compound & space group & theory & remark & result \\
\hline
Sr2CuH6 & I4/mmm & DFT (r2SCAN) & - & nearest-neighbour Cu–H distance 1.57 Å; nearest-neighbour Sr–H distance 2.40 Å \\
Sr3Ca2Bi3 & P6_3/mcm & r²SCAN+rVV10 & - & nearest-neighbour Sr–Bi distance 3.28 Å; nearest-neighbour Ca–Bi distance 3.44 Å \\
BaCaPb2Cl8 & Pmmm & r²SCAN+SOC & - & magnitude of the valence-band spin splitting 0.00 meV; linear-in-k valence-band spin-splitting parameter 0.00 eV Å; CB spin splitting 0.00 meV; conduction-band spin-splitting coefficient α 0.00 eV Å \\
TbDyNBrCl2 & C2/m & r²SCAN+rVV10 shifted to the HSE06 gap & 4f levels left out & E_onset (direct absorption, α = 1/μm) 3.60 eV; computed optical absorption onset relative to E_g 0.79 eV; E_onset (direct absorption, α = 10/μm) 4.40 eV; coefficient of direct absorption for 589 nm light 0.00 per μm; theoretical maximum power conversion efficiency of a 0.5 μm thick solar cell from direct absorption 0.6 % \\
Hf6ZnBi2 & P-62m & DFT (r2SCAN) & - & heat of formation -0.2 eV per atom \\
CrNiAs & P-62m & DFT (r2SCAN) & - & lightness (L*) 74; colour parameter a* 1; color parameter b* 6; C* value in CIELAB color space 6 \\
C10H14O4Pd & P21/c & r²SCAN+rVV10 & - & nearest-neighbour H–C distance 1.08 Å; nearest-neighbour C–O distance 1.28 Å; nearest-neighbour Pd–O distance 1.99 Å \\
Y12Rh6In & Im-3 & DFT (r2SCAN) & - & ε_2 at 0.5 eV excluding the intraband (Drude) term 64; ε_2 at 0.75 eV excluding the intraband (Drude) term 34; ε_2 at 1 eV excluding the intraband (Drude) term 30; ε_2 at 1.25 eV excluding the intraband (Drude) term 30; ε_2 at 1.5 eV excluding the intraband (Drude) term 27; ε_2 at 2 eV excluding the intraband (Drude) term 20 \\